- ClF₃ adsorbed on dehydrated a-SiO₂ with strained, exposed Si sites and a free OH density of 1.4 nm⁻², coverage 0.69 per nm², reacted: split into OFCl (with O from the surface, unbound) and 2 × F (on Si), 2 Cl-F bonds opened: HSE06-D3//r2SCAN+rVV10 (remark: the same calculation in r2SCAN+rVV10 missed its lab check; one small patch, and a learned potential made the glass; the surface is metastable, as it has a lower form; other products may be lower) reactive adsorption energy E_ads vs. gas-phase adsorbate (more negative = stronger binding) -4.49 eV
- low-density a-InGaZnO₄ model with ρ = 4.75 g·cm⁻³, O atom (bonded to 2 In, 1 Ga and 1 Zn; 3.03 Å from the defect) at an O vacancy (charge 0; the missing O was bonded to 1 In and 3 Zn; nearest metals Zn at 1.6 Å, In at 1.6 Å, Zn at 2.3 Å, Zn at 3.0 Å and Zn at 3.1 Å): DFT (r2SCAN) (remark: not checked against measurements; a learned potential made the glass; includes a lasting rearrangement of the glass; with the core hole its sign may differ) O 1s binding energy shift without final-state effects, relative to the O average in the defect-free film 0.14 eV, initial-state O 1s core-level binding energy shift relative to the same atom in the defect-free structure -0.20 eV
- bare RuAl(110) surface, surface Al atom (bonded to 8 Ru and 6 Al; 2.1 Å below the surface's top heavy atom; one of 8 alike): PBEsol ΔSCF on r2SCAN+rVV10 geometries (remark: its lab check passed, but had no case like this) XPS chemical shift of Al 2p3/2 from the substrate component 0.08 eV
- TiN(111)–Hf₀.₅Zr₀.₅O₂–TiN(111) sandwich structure with Hf₀.₅Zr₀.₅O₂ in the orthorhombic phase, model's 40 Ti atoms bonded to six N in the electrode in a stack: PBEsol on r2SCAN geometries (remark: atoms' shifts narrowly missed their lab check; one small model of the interface; the stack's own moments are left out) avg. Ti 2p ΔBE (initial state, vs. electrode-interior avg.) 0.00 eV, min. initial-state Ti 2p BE shift vs. the mean BE inside the electrode -0.14 eV, highest titanium 2p core-level binding-energy shift (initial state) from the average over the interior of the electrode 0.11 eV